Relaxed structures from a DFT study of Mn on Al's site at the Al core of the 90° Shockley partial in AlAs (F-43m)

They can include metastable forms and reference structures, such as a clean host or a free molecule. Learned potentials proposed many of the starting structures, and made any amorphous part.

The defect in the dipole's cell (Al287As288Mn, charge +1, net moment 5 μB), relaxed in r2SCAN:
576
Lattice="19.6482 -19.728 0.0167 22.0094 19.728 -0.0284 0 0 16.0645" pbc="T T T"
As 20.45 -16.851 0.016
Al 22.743 -16.008 0.017
As 15.683 -13.566 0.015
As 22.636 -13.551 0.012
Al 18.009 -12.737 0.015
As 10.992 -10.275 0.026
As 17.981 -10.274 0.009
Al 20.303 -9.45 0.006
As 20.343 -6.988 0.001
As 27.231 -6.984 -0.001
Al 22.661 -6.155 -0.001
Al 29.544 -6.208 0.02
Al 8.677 -6.073 0.019
As 36.291 -3.799 -0.007
As 29.611 -3.74 0.015
As 8.663 -3.576 0.016
Al 3.857 -2.858 0.02
Al 1.14 0.425 0.024
Al 8.083 0.585 0.038
As 35.478 2.827 0.012
Al 23.499 3.719 -0.011
Al 37.806 3.702 -0.009
As 16.688 6.129 -0.001
As 30.647 6.115 0.04
As 23.625 6.179 -0.003
Al 18.998 6.963 -0.004
Al 25.959 7.001 0.005
Al 32.987 6.964 0.007
As 12.159 9.43 -0.009
As 19.051 9.425 0.004
As 26.013 9.471 0.002
Al 14.461 10.218 0.027
Al 21.356 10.27 -0.004
Al 28.345 10.306 0.015
As 21.335 12.736 -0.006
As 28.352 12.788 -0.001
Al 16.73 13.48 -0.003
Al 23.646 13.569 -0.008
As 23.549 16.032 -0.018
Al 18.9 16.826 -0.02
As 3.5 -0.407 0.091
Al 30.629 3.633 0.1
As 14.438 12.665 0.074
Al 31.93 -3.018 0.231
As 32.485 -0.61 0.746
As 34.789 -0.62 1.752
As 12.271 -3.637 1.921
As 28.848 -0.469 1.938
As 14.967 -0.395 1.916
Al 24.348 0.433 1.928
As 16.988 -16.848 2.017
Al 19.3 -16.014 2.023
As 19.178 -13.559 2.02
As 26.065 -13.489 2.004
Al 14.481 -12.773 2.024
Al 21.486 -12.731 2.02
As 14.48 -10.293 2.019
As 21.454 -10.273 2.012
As 28.335 -10.245 2
Al 16.815 -9.457 2.018
Al 30.656 -9.512 2.009
Al 9.829 -9.412 2.036
Al 23.758 -9.438 2.013
As 30.649 -7.08 2.014
As 16.861 -6.987 2.017
As 23.791 -6.983 2.006
As 9.851 -6.918 2.03
Al 19.197 -6.165 2.01
Al 26.099 -6.174 2.004
Al 12.206 -6.108 1.975
As 19.327 -3.702 2.008
As 26.198 -3.712 1.996
As 5.1 -3.637 2.03
Al 35.161 -3.051 2.018
Al 21.665 -2.862 1.995
Al 28.506 -2.928 2.014
Al 14.664 -2.847 1.978
As 21.991 -0.41 1.974
Al 17.344 0.407 1.955
Al 39.343 0.43 1.973
Al 4.72 0.471 2.046
As 4.24 2.893 2.009
As 10.852 2.947 2.005
As 17.689 2.853 1.987
As 24.672 2.881 1.985
Al 34.199 3.58 2.023
Al 13.14 3.726 2.009
Al 20.013 3.694 1.988
Al 27.044 3.683 1.999
Al 6.485 3.803 2.004
As 34.149 6.076 2.006
As 13.259 6.176 2.004
As 20.149 6.153 2.001
As 27.13 6.152 2.007
Al 8.712 7.049 1.971
Al 15.567 6.957 2.01
Al 22.465 6.998 2.002
As 15.603 9.407 2.028
As 29.514 9.447 2.023
As 22.522 9.463 2.005
Al 17.9 10.238 2.012
Al 24.843 10.298 2.007
As 17.875 12.696 2.014
As 24.838 12.769 2.001
Al 20.166 13.542 2.001
Al 27.165 13.613 2.007
As 20.059 16.004 1.988
Al 22.349 16.848 1.986
As 22.021 19.304 1.989
Al 32.942 -6.306 2.123
Al 7.452 -2.793 2.054
Mn 10.261 0.494 2.088
Al 29.479 6.96 2.05
As 7.217 -0.309 2.164
As 31.762 2.783 2.155
As 32.9 -3.87 2.267
Al 31.08 0.413 2.476
As 11.746 -0.473 3.842
As 38.137 -0.427 3.923
Al 27.693 0.419 3.892
Al 35.753 0.414 3.889
As 20.454 -16.853 4.028
Al 22.747 -16.013 4.044
As 15.682 -13.575 4.026
As 22.632 -13.56 4.028
Al 18.008 -12.745 4.026
Al 24.923 -12.72 4.03
As 10.992 -10.286 4.037
As 17.984 -10.283 4.021
As 24.884 -10.273 4.021
Al 20.304 -9.455 4.02
Al 27.186 -9.474 4.014
Al 13.323 -9.426 4.023
As 20.347 -6.995 4.012
As 27.187 -7.037 4.015
As 13.35 -6.941 4.011
Al 29.505 -6.333 4.022
Al 22.661 -6.158 4.011
Al 15.7 -6.13 4.018
Al 8.691 -6.041 4.047
As 29.497 -3.913 4.005
As 36.299 -3.775 4.047
As 15.796 -3.656 4.019
As 22.786 -3.699 4.001
Al 3.834 -2.866 4.026
Al 18.172 -2.86 4.007
Al 25.103 -2.872 3.999
Al 11.194 -2.833 3.996
As 3.518 -0.408 4.003
As 18.453 -0.406 3.998
As 25.388 -0.416 3.966
Al 1.17 0.427 3.992
Al 14.005 0.407 4.015
Al 20.832 0.421 3.982
As 28.201 2.842 4.028
As 14.286 2.862 3.983
As 21.163 2.871 3.99
As 35.457 2.854 4.01
As 7.543 3.061 4.042
Al 16.588 3.685 4.004
Al 23.503 3.708 3.991
Al 37.802 3.693 3.99
Al 9.827 3.885 3.994
As 16.703 6.141 4.016
As 23.628 6.172 4.003
As 9.833 6.308 3.997
Al 12.15 7.023 4.008
Al 19.008 6.969 4.011
Al 25.962 6.998 4.011
Al 32.988 6.952 4.021
As 19.053 9.427 4.015
As 12.153 9.459 4.014
As 26.017 9.471 4.012
Al 14.468 10.207 4.043
Al 21.356 10.27 4.013
Al 28.35 10.311 4.024
As 21.331 12.732 4.008
As 28.365 12.799 4.014
Al 16.732 13.495 4.03
Al 23.64 13.564 4.005
As 23.534 16.025 3.993
Al 18.898 16.847 3.986
As 8.723 -3.527 4.063
Al 30.615 3.625 4.15
As 30.642 6.107 4.082
As 14.457 12.643 4.088
Al 31.708 -3.042 4.269
Al 8.08 0.689 4.327
As 31.188 -0.623 4.803
Al 10.408 0.61 5.512
As 28.872 -0.614 5.774
As 34.819 -0.483 5.929
Al 39.33 0.417 5.937
As 16.967 -16.86 6.027
Al 19.286 -16.029 6.036
As 19.169 -13.57 6.036
Al 14.517 -12.737 6.036
Al 21.479 -12.741 6.038
As 14.498 -10.27 6.026
As 21.446 -10.282 6.03
As 28.331 -10.239 6.032
Al 30.65 -9.495 6.043
Al 9.829 -9.424 6.048
Al 16.829 -9.447 6.025
Al 23.749 -9.448 6.027
As 16.873 -6.983 6.012
As 23.776 -6.995 6.023
As 9.847 -6.934 6.05
Al 19.205 -6.16 6.016
Al 26.084 -6.2 6.024
Al 12.2 -6.106 6.043
As 5.024 -3.702 6.035
As 19.337 -3.7 6.002
As 26.159 -3.75 6.017
Al 28.47 -3.034 6.002
Al 21.671 -2.86 6.006
Al 35.139 -2.948 6.037
Al 7.337 -2.826 6.045
As 21.986 -0.408 5.983
Al 17.34 0.412 6.045
Al 24.318 0.445 5.982
As 4.208 2.879 6.044
As 17.721 2.858 6.007
As 24.652 2.891 6.006
As 10.951 2.972 5.957
Al 13.244 3.744 5.999
Al 20.037 3.693 6.005
Al 27.012 3.704 6.012
As 13.281 6.191 6.003
As 20.159 6.155 6.016
As 27.119 6.166 6.025
As 34.196 6.153 6.028
Al 15.586 6.975 6.029
Al 22.472 6.989 6.014
Al 8.696 7.053 6.015
As 22.516 9.452 6.019
As 29.507 9.455 6.038
Al 17.911 10.238 6.025
Al 24.835 10.275 6.02
As 17.889 12.69 6.026
As 24.809 12.739 6.015
Al 20.172 13.554 6.014
Al 27.13 13.566 6.017
As 20.06 16.018 5.997
Al 22.353 16.857 6
As 22.047 19.318 5.972
As 26.052 -13.5 6.057
As 30.648 -7.057 6.051
Al 32.951 -6.298 6.108
As 12.262 -3.629 6.064
Al 14.66 -2.809 6.054
As 6.789 -0.412 6.11
As 14.957 -0.356 6.139
Al 4.509 0.424 6.073
Al 34.277 3.69 6.054
Al 6.463 3.784 6.072
Al 29.465 6.977 6.065
As 15.611 9.422 6.05
As 32.919 -3.857 6.196
As 31.941 2.832 6.175
Al 32.601 0.454 6.489
As 10.191 -0.426 7.755
As 25.533 -0.405 7.937
Al 27.924 0.425 7.908
Al 35.981 0.393 7.889
As 15.685 -13.571 8.046
As 22.628 -13.557 8.049
Al 18.01 -12.741 8.045
Al 24.911 -12.685 8.05
As 17.983 -10.278 8.037
As 24.894 -10.236 8.04
Al 13.331 -9.453 8.04
Al 20.303 -9.449 8.037
Al 27.201 -9.428 8.036
As 13.381 -6.984 8.023
As 20.344 -6.985 8.029
As 27.229 -6.977 8.037
Al 15.725 -6.162 8.024
Al 22.66 -6.15 8.029
As 36.294 -3.796 8.025
As 15.858 -3.704 8.01
As 22.791 -3.685 8.018
As 29.612 -3.739 8.048
Al 18.213 -2.873 8.018
Al 25.112 -2.853 8.017
Al 10.849 -2.81 7.957
As 18.568 -0.429 7.991
As 38.293 -0.435 7.98
Al 20.883 0.426 7.993
As 35.479 2.825 8.044
As 7.619 2.884 8.031
As 21.178 2.877 8.016
As 28.227 2.864 8.001
As 14.393 3.018 8.014
Al 23.507 3.717 8.018
Al 37.807 3.698 8.023
Al 9.868 3.788 7.978
Al 16.677 3.76 8.021
As 9.844 6.23 7.998
As 16.748 6.2 8.034
As 23.625 6.174 8.027
Al 12.153 6.995 8.013
Al 19.045 7.004 8.028
Al 25.956 6.988 8.036
Al 32.986 6.96 8.04
As 12.155 9.433 8.022
As 19.069 9.456 8.037
As 25.998 9.451 8.034
Al 21.369 10.284 8.028
Al 28.326 10.272 8.047
As 21.334 12.744 8.026
As 28.305 12.738 8.033
Al 16.732 13.483 8.029
Al 23.642 13.567 8.025
As 23.529 16.027 8.014
Al 18.904 16.828 8.012
As 20.433 -16.858 8.051
Al 22.724 -16.018 8.062
As 10.991 -10.281 8.06
Al 29.544 -6.207 8.053
Al 8.617 -6.142 8.057
As 8.529 -3.683 8.062
Al 3.829 -2.866 8.053
As 3.474 -0.416 8.116
Al 1.13 0.417 8.054
Al 7.92 0.41 8.113
Al 30.626 3.631 8.131
As 30.644 6.112 8.072
Al 14.46 10.221 8.059
As 14.439 12.668 8.105
Al 13.959 0.618 8.245
Al 31.931 -3.018 8.263
As 32.488 -0.61 8.779
Al 11.65 0.625 9.396
As 34.793 -0.62 9.784
As 12.274 -3.595 9.898
As 26.061 -13.52 10.035
As 14.484 -10.301 10.05
As 21.451 -10.273 10.045
As 28.333 -10.256 10.032
Al 16.819 -9.463 10.046
Al 30.651 -9.514 10.041
Al 23.753 -9.432 10.045
As 30.648 -7.081 10.046
As 16.869 -6.994 10.04
As 23.788 -6.976 10.038
Al 19.201 -6.164 10.039
Al 26.096 -6.166 10.039
Al 12.204 -6.082 9.99
As 19.339 -3.7 10.033
As 26.194 -3.705 10.028
Al 21.673 -2.855 10.026
Al 28.504 -2.927 10.045
Al 14.713 -2.832 9.998
As 28.842 -0.467 9.968
As 15.273 -0.434 10.031
As 22.007 -0.403 10.003
Al 17.542 0.408 10.032
Al 24.357 0.436 9.959
Al 39.351 0.428 10.012
As 4.224 2.869 10.043
As 10.96 2.945 9.968
As 17.753 2.868 10.029
As 24.675 2.885 10.021
Al 20.056 3.706 10.032
Al 27.045 3.684 10.033
Al 6.481 3.76 10.01
Al 13.226 3.805 9.999
As 34.148 6.073 10.039
As 13.291 6.238 10.035
As 20.171 6.165 10.036
As 27.131 6.152 10.042
Al 8.702 7.035 9.996
Al 15.6 6.992 10.041
Al 22.48 7.001 10.038
As 22.522 9.463 10.039
Al 17.912 10.255 10.046
Al 24.84 10.289 10.041
As 17.879 12.709 10.049
As 24.82 12.754 10.036
Al 20.17 13.549 10.037
Al 27.142 13.589 10.042
As 20.059 16.009 10.024
Al 22.348 16.85 10.025
As 22.032 19.307 10.037
As 16.984 -16.851 10.053
Al 19.295 -16.018 10.06
As 19.175 -13.561 10.054
Al 14.482 -12.779 10.056
Al 21.482 -12.732 10.054
Al 9.831 -9.413 10.071
As 9.852 -6.92 10.059
As 5.048 -3.674 10.067
Al 35.163 -3.052 10.051
Al 7.373 -2.801 10.102
Al 4.665 0.428 10.113
Al 34.198 3.578 10.055
Al 29.48 6.958 10.085
As 15.615 9.435 10.062
As 29.515 9.444 10.057
Al 32.941 -6.307 10.156
As 31.759 2.783 10.187
As 32.901 -3.87 10.3
As 7.041 -0.35 10.256
Al 31.076 0.413 10.506
As 11.805 -0.398 11.683
Al 27.692 0.421 11.928
Al 35.753 0.413 11.922
Al 24.921 -12.721 12.048
As 24.882 -10.273 12.048
Al 27.185 -9.476 12.042
Al 13.324 -9.425 12.046
As 20.346 -6.992 12.045
As 27.186 -7.038 12.045
As 13.356 -6.94 12.019
Al 22.659 -6.153 12.045
Al 15.713 -6.148 12.044
As 29.495 -3.913 12.037
As 15.829 -3.684 12.032
As 22.785 -3.693 12.037
Al 18.199 -2.864 12.037
Al 25.102 -2.867 12.034
Al 11.223 -2.774 11.961
As 25.386 -0.411 12.005
As 38.137 -0.426 11.959
Al 14.096 0.383 11.989
Al 20.904 0.423 12.046
As 14.303 2.86 11.99
As 21.181 2.877 12.044
As 35.456 2.853 12.044
As 7.565 3.001 12.037
Al 16.599 3.686 12.023
Al 23.515 3.714 12.035
Al 37.801 3.692 12.026
Al 9.844 3.82 11.978
As 16.713 6.145 12.046
As 23.635 6.177 12.044
As 9.848 6.257 11.995
Al 12.149 7.028 12.033
Al 19.017 6.972 12.041
Al 25.968 7.003 12.047
As 19.056 9.43 12.049
As 12.15 9.463 12.048
As 26.022 9.476 12.047
Al 21.359 10.271 12.047
As 21.331 12.733 12.044
As 28.373 12.807 12.044
Al 23.639 13.562 12.043
As 23.529 16.023 12.035
Al 18.898 16.848 12.023
As 20.452 -16.854 12.067
Al 22.748 -16.019 12.069
As 15.681 -13.577 12.061
As 22.631 -13.564 12.061
Al 18.007 -12.745 12.059
As 10.994 -10.284 12.072
As 17.983 -10.283 12.054
Al 20.302 -9.453 12.052
Al 29.504 -6.333 12.054
Al 8.7 -6.02 12.068
As 36.299 -3.774 12.083
As 8.741 -3.502 12.071
Al 3.829 -2.87 12.071
As 3.512 -0.412 12.103
As 18.564 -0.418 12.085
Al 1.17 0.424 12.059
As 28.201 2.844 12.064
As 30.642 6.109 12.117
Al 32.989 6.953 12.054
Al 14.467 10.209 12.078
Al 28.355 10.318 12.056
As 14.456 12.644 12.123
Al 16.732 13.496 12.066
Al 30.614 3.626 12.184
Al 31.707 -3.042 12.301
Al 8.115 0.617 12.325
As 31.186 -0.623 12.834
Al 10.458 0.626 13.426
As 28.872 -0.614 13.808
As 16.873 -6.986 14.05
Al 12.214 -6.103 14.046
As 26.157 -3.751 14.05
As 19.339 -3.705 14.045
As 12.296 -3.626 14.027
Al 28.469 -3.035 14.034
Al 21.674 -2.862 14.048
As 34.815 -0.484 13.96
Al 24.332 0.446 14.035
Al 39.323 0.418 13.978
As 17.69 2.856 14.05
As 24.659 2.893 14.05
As 10.929 2.988 13.977
Al 13.215 3.746 13.984
Al 20.019 3.692 14.048
Al 6.483 3.797 14.041
As 13.279 6.191 14.028
Al 8.713 7.035 14.015
As 24.825 12.75 14.049
Al 20.171 13.551 14.05
Al 27.149 13.584 14.049
As 20.06 16.016 14.034
Al 22.352 16.857 14.04
As 22.036 19.316 14.023
As 16.968 -16.858 14.064
Al 19.288 -16.026 14.071
As 19.169 -13.567 14.07
As 26.061 -13.493 14.07
Al 14.515 -12.734 14.068
Al 21.479 -12.739 14.068
As 14.496 -10.265 14.055
As 21.445 -10.281 14.062
As 28.337 -10.253 14.051
Al 30.651 -9.495 14.077
Al 9.833 -9.411 14.08
Al 16.829 -9.448 14.06
Al 23.748 -9.448 14.055
As 30.647 -7.057 14.084
As 23.775 -6.995 14.054
As 9.859 -6.915 14.072
Al 32.95 -6.298 14.142
Al 19.206 -6.164 14.053
Al 26.084 -6.202 14.055
As 5.063 -3.68 14.068
Al 14.688 -2.854 14.052
Al 35.136 -2.948 14.071
Al 7.394 -2.816 14.079
As 14.985 -0.404 14.115
As 22.008 -0.412 14.058
Al 4.576 0.435 14.143
Al 17.368 0.41 14.075
As 4.232 2.883 14.068
Al 27.017 3.708 14.05
Al 34.276 3.691 14.086
As 20.15 6.152 14.053
As 27.123 6.172 14.062
As 34.197 6.154 14.061
Al 15.582 6.969 14.053
Al 22.468 6.991 14.051
Al 29.468 6.985 14.101
As 15.61 9.416 14.083
As 22.519 9.454 14.054
As 29.512 9.466 14.072
Al 17.909 10.234 14.058
Al 24.84 10.284 14.055
As 17.888 12.686 14.061
As 32.917 -3.858 14.229
As 6.902 -0.396 14.218
As 31.941 2.832 14.207
Al 32.598 0.454 14.52
As 11.046 -0.269 15.777
Al 27.931 0.424 15.944
Al 35.973 0.395 15.921
As 13.375 -6.974 16.048
Al 11.043 -2.751 15.989
As 25.544 -0.41 15.982
As 38.28 -0.437 16.013
Al 20.854 0.422 16.044
Al 13.683 0.481 16.029
As 14.209 2.891 16.041
As 28.232 2.864 16.035
Al 9.886 3.827 16.03
As 9.849 6.257 16.024
Al 12.16 6.993 16.046
Al 24.92 -12.682 16.069
As 24.898 -10.236 16.066
Al 13.33 -9.446 16.069
Al 27.207 -9.436 16.059
Al 15.722 -6.161 16.062
As 15.844 -3.702 16.055
As 22.792 -3.692 16.058
Al 18.201 -2.883 16.055
Al 25.113 -2.857 16.052
As 18.52 -0.433 16.054
As 21.162 2.873 16.053
As 7.617 2.981 16.05
Al 16.55 3.67 16.053
